Simulation summary

Task: estimate the PBEsol result for trigonal Si₃GeSn₂ [P3m1, trigonal] (remark: doubtful).
Answer: density of states within about 0.4 eV of the Fermi level 0.230 states/eV per atom

Q: What does PBE give for a neutral Pd-on-P antisite in BaPd2PAs [P4/mmm] (30-atom cell) (remark: doubtful)?
A: The density of states within about 0.4 eV of the Fermi level is 0.490 states/eV per atom.

Q: What does revPBE give for rhombohedral GaBSb₂ [R3m, rhombohedral]?
A: The density of states within about 0.4 eV of the Fermi level is 0.048 states/eV per atom.

Task: estimate the r2SCAN result for a Pb dopant on a Hg site in CsCl-type HgLi (on 1 of 16 sublattice sites).
Answer: density of states within about 0.4 eV of the Fermi level 0.297 states/eV per atom

Q: What does PBE give for tetragonal RuNi₂CoSi₈ [P4/mmm, tetragonal]?
A: The density of states within about 0.4 eV of the Fermi level is 0.286 states/eV per atom and the energy of mixing from Ni3RuSi8 and Co3RuSi8 in the Pm-3m structure is -8.768 meV/atom.

Task: estimate the PBEsol result for a Bi dopant on a Ti site (site 2 of 2) in orthorhombic Ti₂LiO₄ [Imm2, orthorhombic] (on 1 of 10 sublattice sites).
Answer: density of states within about 0.4 eV of the Fermi level 0.211 states/eV per atom

Q: What does r2SCAN give for monoclinic Pb₂TaScGe₂ [C2, monoclinic]?
A: The density of states within about 0.4 eV of the Fermi level is 0.433 states/eV per atom.

Task: estimate the optB88-vdW result for hcp Li [P63/mmc].
Answer: density of states within about 0.4 eV of the Fermi level 0.429 states/eV per atom

Q: What does PBEsol give for beta-germanium monotelluride?
A: The density of states within about 0.4 eV of the Fermi level is 0.129 states/eV per atom.

Task: estimate the LDA result for a neutral missing In atom in rocksalt indium(III) nitride [Fm-3m, cubic] (cell size N_atoms = 32) (remark: doubtful).
Answer: density of states within about 0.4 eV of the Fermi level 0.376 states/eV per atom

Task: estimate the vdW-DF-C09 result for the neutral B interstitial in hexagonal CuAl [P-6m2, hexagonal] (cell size N_atoms = 36).
Answer: density of states within about 0.4 eV of the Fermi level 0.267 states/eV per atom

Task: estimate the r2SCAN result for a neutral Sn vacancy in alpha-SnO [P4/nmm] (under +0.5% of biaxial strain in the (001) plane, 32-atom cell).
Answer: density of states within about 0.4 eV of the Fermi level 0.114 states/eV per atom

Q: What does PBEsol give for cubic Zn₈AuAg₇ [Pm-3m, cubic] (remark: doubtful)?
A: The density of states within about 0.4 eV of the Fermi level is 0.233 states/eV per atom.

Q: What does WC give for TiHfCN [R3m]?
A: The density of states within about 0.4 eV of the Fermi level is 0.296 states/eV per atom.

Task: estimate the PBEsol result for a neutral Hf vacancy (next to 3 C and 3 N) in Hf4CN3 [R-3m] (32-atom cell).
Answer: density of states within about 0.4 eV of the Fermi level 0.234 states/eV per atom

Task: estimate the r2SCAN result for hexagonal CSi₅ [P-6m2, hexagonal].
Answer: density of states within about 0.4 eV of the Fermi level 0.104 states/eV per atom

Task: estimate the WC result for a neutral vanadium antisite on the Ni site in cubic NiVSi [F-43m, cubic] (cell size N_atoms = 24) (remark: doubtful).
Answer: density of states within about 0.4 eV of the Fermi level 0.702 states/eV per atom and spin polarisation near the Fermi level 44.38 %

Task: estimate the PBE result for a neutral missing Li atom (next to 4 Ge and 4 Li) in cubic AuLi₂Ge [F-43m, cubic] (cell size N_atoms = 32).
Answer: density of states within about 0.4 eV of the Fermi level 0.272 states/eV per atom

Q: What does PBEsol give for a neutral O vacancy (site 3 of 4) in VNbO4 [P21] (36-atom cell)?
A: The density of states within about 0.4 eV of the Fermi level is 0.463 states/eV per atom, the spin polarisation near the Fermi level is 44.57 %, the net spin moment of the cell is 13.47 μB and the largest spin moment on one atom is 1.365 μB.

Task: estimate the PBE result for a S dopant on an As site in CuPt-type GaAs₀.₅Sb₀.₅ (on 1 of 7 sublattice sites) (remark: doubtful).
Answer: density of states within about 0.4 eV of the Fermi level 0.117 states/eV per atom

Q: What does PBE give for the neutral C interstitial in cubic cerium metal (Ce) [Fm-3m, cubic] (cell size N_atoms = 27)?
A: The density of states within about 0.4 eV of the Fermi level is 2.457 states/eV per atom.

Q: What does r2SCAN give for a neutral O vacancy (next to 3 Nb) in NbWO4 [P-6m2] (24-atom cell) (remark: doubtful)?
A: The density of states within about 0.4 eV of the Fermi level is 0.318 states/eV per atom.

Q: What does PBE+D3(BJ) give for Cr substituting for Nb in WNbS2Se2 [P3m1] (1 in 4)?
A: The density of states within about 0.4 eV of the Fermi level is 0.303 states/eV per atom, the spin polarisation near the Fermi level is -29.34 %, the net spin moment of the cell is 1.895 μB and the largest spin moment on one atom is 1.409 μB.

Task: estimate the revPBE result for a neutral H interstitial in beta-ZrSi [Cmcm] (24-atom cell) (remark: doubtful: the average over energy may be far from the value at the Fermi level itself, and can even change the other way).
Answer: density of states within about 0.4 eV of the Fermi level 0.339 states/eV per atom